Computed values

With derived from our DFT code (HSE06), and from the study of doping limits (r²SCAN+rVV10, against HSE06's band edges), we obtain for Ag3TaS4 (space group P-43m) a span between the two doping limits of 1.58 eV.

Calculations on TlAl4As3S2 (space group I4_1md, tetragonal) with r²SCAN+rVV10 yield a theoretical band gap of 1.22 eV.

Calculations on Si: silicon with 1 B added and 3 Si removed, in charge state −2, structure d3dc83 with our DFT code (PBEsol) yield an energy from the start of -1.34 eV.

With r2SCAN meta-GGA, we obtain for Pt2CuZn (space group Fm-3m, cubic) a volume of 13.7 Å³/atom.

With our DFT code (PBE-D4), we obtain for Cd(bipyridine)[Pt(CN)4] at +1.1% strain a binding of SO2 of 65.1 kJ/mol, a binding of N2O of 28.2 kJ/mol, a density of 1.31 g/cm³ and a largest sphere that passes of 4.1 Å.

With r²SCAN+rVV10, we obtain for Ta2SbSe2 (space group R3m) a density of 9.93 g/cm³, an energy above competing phases of 107 meV/atom, a cohesive energy of 5.53 eV/atom and a states at Fermi level of 0.51 per eV per atom.

With r2SCAN meta-GGA, we obtain for CoNi2Cu2 (space group I4/mmm, tetragonal) (remark: the magnetic order is undecided) a largest atomic moment of 2.04 μB, a magnetisation of 0.00 T, a size of the spin polarisation at Fermi level of 0.0 % and a lead of parallel spins over the best other order of -2 meV per magnetic atom.

With HSE06 hybrid DFT, we obtain for CsAcTe2 (space group R-3m, rhombohedral) a theoretical band gap of 2.51 eV.

Calculations on HF in the presence of trifluoroacetic acid (TFA) at 260 °C and 3000 Pa with B3LYP-D3(BJ) saddle energies with OrbMol vibrations in Eyring rates (remark: the pressure is the additive's, beside 1,000 Pa of HF) yield a helper's share of the nitride's rate of 0.89 and a log10 of the selectivity for nitride of 3.63.

With r2SCAN meta-GGA, we obtain for Tl-1201 (TlSr2CuO5) a largest atomic moment of 0.08 μB, a magnetisation of 0.01 T and a size of the spin polarisation at Fermi level of 30 %.

With the learned potential PET-OMat (on structures that it relaxed and DFT didn't), we obtain for LiCrSi2O6 (space group C2/c, monoclinic) (ion: Li, by: vacancy) a migration barrier for Li by vacancies, by a learned potential of 1.52 eV and a migration barrier for Li by vacancies in all three directions, by a learned potential of 2.06 eV.

Calculations on InGeTaO6 (space group P312, trigonal) with r2SCAN meta-GGA yield a formation energy of -2.28 eV/atom.

With r²SCAN+rVV10, we obtain for GdOI (space group P4/nmm) a volume of 24.1 Å³/atom.

With our DFT code (PBE), we obtain for Rh(111) at +1.3% strain, 100 °C, 100 Pa a lowest exchange energy with the second layer of 0.00 eV, a barrier of O + H of 1.11 eV, a barrier of OH + H of 0.83 eV and a log10 of the cleaning time in seconds of 0.92.

Calculations on ZrO2: monoclinic ZrO2 with 1 Nb added, and 1 O and 1 Zr removed, in charge state +1, structure 949988 with our DFT code (PBEsol) yield an energy from the start of -0.38 eV.

Calculations on Lu3InTe5 (space group P2_1/m, monoclinic) with r²SCAN+rVV10 yield a theoretical band gap of 0.48 eV.

Calculations on NiCuSi (space group P63/mmc) with r2SCAN meta-GGA yield a volume of 11.2 Å³/atom.

With r²SCAN+rVV10, we obtain for K3BiO4 (space group P2/c, monoclinic) a net magnetic moment of 0.00 μB/atom.

Calculations on the (001) surface of AgXeI (space group P4/nmm) with r²SCAN+D4 yield an ionization energy of 5.92 eV.

Calculations on Tl displaced from its lattice site in AlAs at +2.5% strain with VASP (LDA) yield a least electron energy that displaces of 613 keV, an energy of the Frenkel pair of 5.62 eV, a barrier against return of 0.104 eV and a pair's relaxation volume of 0.472 Å³.

Calculations on CdRh2S4 (space group Fd-3m, cubic) with HSE06 hybrid DFT yield a theoretical least direct gap of 2.12 eV.

With RPBE, we obtain for a (110) slab of Ba2Sb (space group I4/mmm, tetragonal) (remark: on (110), nearest to Ba) a barrier to splitting gaseous NH3 in RPBE of 0.42 eV, a barrier to splitting adsorbed NH3 in RPBE of 1.00 eV, a transition-state energy for splitting NH3 in RPBE of 0.42 eV and an energy of NH3's fragments side by side in RPBE of -1.52 eV.

Calculations on YAgTe2 (space group P2_12_12_1, orthorhombic) with r2SCAN meta-GGA yield a net magnetic moment of 0.00 μB/atom.

With RPBE, we obtain for Ti3Ta2Ga2C4 (space group R-3m) (compare: mixture) a volume in RPBE of 13.04 Å³ per atom and a formation energy in RPBE of -0.659 eV per atom.